Simulation summary

m-hafnia, Te replacing O, O site type: 4 × Hf at mean 2.20 Å, spin polarization 0 μB at q = +4 and 1 μB at q = +3
functional: r2SCAN + one-dimensional multiphonon theory with HSE06 coupling
remark: it has rearranged away from the named sites; one charge is never the lowest (negative U); an unsure charge correction; from an extrapolated curve; other routes probably dominate; such values missed their lab check badly, and real capture can be far faster
electron capture cross-section σn at 300 K via direct multiphonon emission, defect charge q = +4 before capture: 1.2e-16 cm²